Within HSE06, Cs2HgPb (I-42d, #122) is found to have a calculated band gap of 0.00 eV. Within r²SCAN+rVV10, Li9Fe10Se12S8 (I-4, #82) is found to have a calculated band gap of 0.00 eV. Li2MoTe3 (Amm2, #38) was studied in r2SCAN, where its calculated band gap equals 0.00 eV. CuCd4O5 (I4/m, #87) was studied in r²SCANh, where its calculated band gap equals 0.40 eV. Within r2SCAN, ScAgC (P-1, #2) is found to have a calculated band gap of 0.00 eV. Within r²SCAN+U, MnFe2IrO6 (Pna2_1, #33) is found to have a calculated band gap of 0.33 eV. Y2Mn2Cm2O5Te2F2 (C2, #5) was studied in HSE06, where its calculated band gap equals 1.86 eV. Within rev-vdW-DF2, Sn3P2 (R-3m, #166) is found to have a calculated band gap of 0.00 eV. AgAuBr3 (C2/m, #12) was studied in HSE06, where its calculated band gap equals 1.25 eV. beta-SrBr2 was studied in HSE06, where its calculated band gap equals 5.32 eV. FeInIrS5 (P-1, #2) was studied in r²SCAN+rVV10, where its calculated band gap equals 0.27 eV. Sm3YS4 (Pm-3m) was studied in r2SCAN (remark: 4f levels left out), where its calculated band gap equals 0.00 eV. Within r2SCAN, YScO2(O2) (P2/m, #10) is found to have a calculated band gap of 3.85 eV. Within HSE06, MgTiWO6 (P3, #143) is found to have a calculated band gap of 4.16 eV. BaCu3NbO5 (P1, #1) (non-spin-polarized) was studied in r2SCAN, where its calculated band gap equals 0.83 eV. ZnFeInO4 (P-6m2) was studied in r²SCAN+U, where its calculated band gap equals 1.81 eV. AgNi2N4F5 (I4/mmm, #139) was studied in HSE06, where its calculated band gap equals 3.94 eV. InWN3 (Cmme, #67) was studied in HSE06, where its calculated band gap equals 1.90 eV. Within r2SCAN, CaTiRhAgBi3 (P4/nmm, #129) is found to have a calculated band gap of 0.00 eV. GaZr2MoN5 (I-4m2) was studied in r2SCAN, where its calculated band gap equals 0.00 eV. Mg2AsN3 (Cmc2_1, #36) was studied in GW (G₀W₀@r²SCAN), where its calculated band gap equals 4.72 eV. Within r²SCAN+rVV10, Ge2SiP4 (R-3) is found to have a calculated band gap of 0.07 eV. NaSb5O12 (R3m, #160) (non-spin-polarized) was studied in r2SCAN, where its calculated band gap equals 2.49 eV. MnFeGe2 (Cm) was studied in r2SCAN, where its calculated band gap equals 0.00 eV. HfTe (P4/nmm) was studied in r2SCAN, where its calculated band gap equals 0.00 eV. W2MoO7 (P2_1/c, #14) was studied in r²SCAN+U+rVV10, where its calculated band gap equals 0.00 eV. Sb2Te2S (R-3m, #166) was studied in rev-vdW-DF2, where its calculated band gap equals 0.00 eV. Within HSE06, NaLi4Sc6Cr3O6(CO3)10 (P1, #1) is found to have a calculated band gap of 4.37 eV. Within HSE06, AlPO4 (P-43m, #215) is found to have a calculated band gap of 6.93 eV. In the lab, AlPO4 (phase not stated) shows an optical gap of 8.1 eV. CuBe2GaS4 (I-4, #82) was studied in HSE06, where its calculated band gap equals 3.38 eV. BaSrPrSbO6 (F-43m, #216) was studied in HSE06 (remark: 4f levels left out), where its calculated band gap equals 5.33 eV. TiCrPt4 (Pmmm, #47) was studied in PBEsol, where its calculated band gap equals 0.00 eV.